First-principles data

Crystal; Space group; Method; Relative energy of the α-NaFeO2-type form [meV per atom]
CdSnSb2; I-42d; r2SCAN+rVV10; 83
In2BiSb; I-42d; r2SCAN+rVV10; 95
HgBeTe2; I-42d; r2SCAN+rVV10; 322
chalcopyrite MgGeAs2; -; r²SCAN; 257
Ga2GeSe; I-42d; r²SCAN; 289
CdZnTe2; I-42d; r²SCAN; 260
chalcopyrite ZnGeP2; I-42d; r²SCAN; 417
chalcopyrite MgSiAs2; I-42d; r²SCAN; 271